First-principles data

We ran SevenNet-0 (machine-learned potential) on P6Pb (space group P-1) and found that its volume per atom is 22.4 Å³/atom.
When the (110) surface of zinc-blende MgSe (space group F-43m) (8.4 Å film) is calculated with PBE+D3(BJ)+SOC, the E_vac − E_CBM is 3.44 eV.
We ran GGA-PBEsol on a gold(001) slab (space group I4/mmm) (7.2 Å thin film) (remark: doubtful) and found that its average distance from each atom to its closest neighbor is 2.794 angstrom and its closest atom–atom distance is 2.788 angstrom.
We ran rev-vdW-DF2 on HgMnSeTe (space group P3m1) (remark: not the ground state) and found that its net spin moment is 1.23 μB per atom.
We ran MACE-MPA-0 (machine-learned potential) on MgCdZnTe3 (space group P3m1) and found that its lowest zone-center optical phonon frequency (negative if imaginary) is 30.62 1/cm.
When HfO4W (space group Cmmm) is calculated with r²SCAN, the volume per atom is 11.9 Å³/atom.
When an AsSSbTe2(010) slab (space group C2/m) (6.1 Å thin film) is calculated with GGA-PBE, the E_vac − E_CBM is 4.62 eV.
When CoCuV (space group I4mm) is calculated with MACE-MPA-0 (machine-learned potential) (remark: without LO-TO splitting), the highest Γ-point phonon frequency is 252 1/cm.
When the Cu_Zr defect in tetragonal zirconia (1 out of 8) is calculated with GGA-PBEsol, the energy of substitution is 11.49 eV.
When the Ge_Ru defect in LaO6RuSc2 (space group R3) (1 out of 4) is calculated with GGA-PBEsol, the energy of substitution is -2.43 eV.
When the Bi_Hf defect in hafnium silicate (space group F-43m) (1 out of 4) is calculated with DFT-LDA, the total spin moment per cell is 1 Bohr magnetons and the maximum local spin moment is 0.140 Bohr magnetons.
We ran GGA-PBEsol on As5Ga6Sb (space group R3) and found that its ΔEf is -0.26 eV/atom.
When the V_Al[0] defect (site 2 of 5) in Al5As3GaP3 (space group P3m1) (48-atom host supercell, chemical potentials taken from the elemental phases) is calculated with DFT-LDA (remark: doubtful: it includes the strain energy of another functional's geometry), the defect formation enthalpy ΔHf is 4.86 eV.
We ran PBE+D3(BJ) on the (11-20) surface of InBP2 (space group P3m1) (7.3 Å film) (remark: doubtful: it includes the strain energy of another functional's geometry) and found that its surface formation energy is 0.30 J m-2.
When a two-dimensional (2D) nanosheet of STaTe (space group R3m) (number of layers: 1) is calculated with DFT-LDA (remark: doubtful), the E_vac − EF is 5.14 eV.
We ran GGA-PBE on the (110) surface of beta-brass (CuZn) (space group Pm-3m) (12.4 Å film) (remark: doubtful) and found that its near-Fermi-level density of states (DOS, window half-width ≈ 0.2 eV) is 0.284 states/eV per atom.
When ReMoO6 (space group P4/mmm) is calculated with GGA-PBEsol, the cell length a is 3.764 angstrom, the c is 7.545 angstrom, the volumetric mass density is 5.874 g/cm³, the average distance from each atom to its closest neighbor is 1.869 angstrom and the mean interatomic distance between molybdenum and its 6 nearest neighbouring atoms is 1.896 angstrom.
We ran DFT-LDA on the (010) surface of Ir2Se3 (space group Pbcn) (12.6 Å film) and found that its E_vac − EF is 5.30 eV.
We ran PBEsol+D3 on the (11-20) surface of Al2NP (space group P3m1) (6.9 Å film) and found that its E_vac − E_CBM is 3.82 eV.
We ran GGA-PBE on the (010) surface of MgCdZn2O4 (space group Amm2) (12.0 Å film) and found that its E_vac − EF is 5.42 eV.
When a B1 lutetium monoselenide(110) slab (9.8 Å thin film) is calculated with GGA-PBE, the near-Fermi-level density of states (DOS, window half-width ≈ 0.2 eV) is 0.707 states/eV per atom.
We ran DFT-LDA on the Li_Ga[0] defect in AuGaLi2 (space group F-43m) (supercell size: 32 atoms) and found that its near-Fermi-level density of states (DOS, window half-width ≈ 0.4 eV) is 0.294 states/eV per atom.
We ran GGA-PBE on the (100) surface of orthorhombic NiGe (space group Pnma) (10.8 Å film) and found that its surface formation energy is 1.70 J m-2.
When a HZO(100) slab (space group I-4m2) (4.0 Å thin film) is calculated with GGA-PBEsol, the average distance from each atom to its closest neighbor is 1.995 angstrom, the extent of the slab's atomic coordinates along the surface normal is 3.845 angstrom and the closest atom–atom distance is 1.940 angstrom.